First-principles data

* cubic Mg2ScZn (#216), neutral Zn vacancy defect (VZn), calculated in a cell of 32 atoms: HSE06 density of states N(E) averaged over approximately E_F ± 0.4 eV 0.383 states/eV per atom
* AlB2 (P6/mmm), O substituting for B, 2.08% O: vdW-DF2 density of states N(E) averaged over approximately E_F ± 0.4 eV 0.122 states/eV per atom
* PdAu4Ag3 (I4/mmm), (100) surface, 4.0 Å film: HSE12s (remark: doubtful: it includes the strain energy of another functional's geometry) surface formation energy 0.98 J/m²
* monoclinic SnPt2S2Se4 (#12), 2D sheet, layer count 1: optB88-vdW calculated energy band gap 1.53 eV
* tetragonal ordered Ta0.2Nb0.8 (#87), Sc replacing Ta (ScTa), site fraction 1/5: SG4 density of states N(E) averaged over approximately E_F ± 0.4 eV 1.409 states/eV per atom
* tetragonal TlCuSe (#129), neutral Se-on-Tl antisite (SeTl), calculated in a cell of 24 atoms: LDA (remark: doubtful) total magnetic moment per cell 0.007 μ_B, maximum spin magnetic moment on a single atom 0.001 μ_B
* tistarite (Ti2O3), Pd replacing Ti (PdTi), site fraction 1/16: r²SCAN a-axis length 5.085 Å, cell length c 13.91 Å, average distance from the impurity site to the 6 nearest atoms 2.517 Å, relative change in mean atomic volume 0.633 %
* hexagonal CaIn2(11-20) surface (#194), 7.3 Å thick film: r²SCAN (remark: doubtful: the cells may differ in a second way, such as a distortion that only some of them made, so their differences needn't come from the stated change) density of states N(E) averaged over approximately E_F ± 0.2 eV 0.476 states/eV per atom
* MnRhTe (F-43m), (110) surface, 6.4 Å film: HSEsol E_vac − E_F 4.50 eV
* Rb2AgVSe4 (Fddd), (100) surface, 5.9 Å film: HISS maximum spin magnetic moment on a single atom 2.088 μ_B
* monoclinic SnSeTe(100) surface (#12), 11.6 Å thick film: HSE06 (remark: doubtful: the cell's symmetry or starting geometry may have kept it from a lower structure) density of states N(E) averaged over approximately E_F ± 0.2 eV 0.361 states/eV per atom
* orthorhombic Sr2TaNb4CO8 (#42), pair in the middle configuration: r²SCAN minimum distance between the two carbon atoms 3.749 Å
* monoclinic BaZrSiO5 (#15), Sr replacing Ba (SrBa), site fraction 1/4: HISS calculated max. energy gap near E_F 6.686 eV, calculated energy of the lowest unoccupied state relative to the highest occupied state 6.686 eV
* monoclinic BaH4O2Br2 (#15), S replacing O (SO), site fraction 1/16: SevenNet-l3i5 (machine-learned potential) substitutional energy 3.19 eV
* monoclinic Ga5AlN2P4 (#8), C replacing N (CN) (site 1 of 2), site fraction 1/6: r²SCAN calculated max. energy gap near E_F 0.592 eV, calculated energy of the lowest unoccupied state relative to the highest occupied state 0.000 eV
* rhombohedral Cs4MgAs2 (#166): HSE06 G_Hill 5.01 GPa, Young's modulus (Voigt–Reuss–Hill average) 13.13 GPa, C11 19.63 GPa, C12 7.78 GPa, C13 5.52 GPa, C33 27.01 GPa